With GGA-PBEsol, we obtain for a neutral O vacancy defect (VO) (site 1 of 2) in monoclinic La<sub>2</sub>NiGaO<sub>6</sub> (C2/m, No. 12) (simulation box of 40 atoms) a maximum local spin moment of 1.019 μ_B.

Calculations on the (010) surface of NdO2 (C2/m) (8.0 Å film) with r2SCAN meta-GGA yield a maximum local spin moment of 2.882 μ_B.

Calculations on a film, in (001) orientation, of MnAsSe (slab thickness of about 8 Å, indexed in the ordered cell, As atoms nearest the surface replaced with P) with HISS yield a maximum local spin moment of 3.960 μ_B.

With GGA-PBEsol, we obtain for tetragonal Rb<sub>2</sub>NiCl<sub>5</sub> (I4mm, No. 107) a maximum local spin moment of 0.648 μ_B.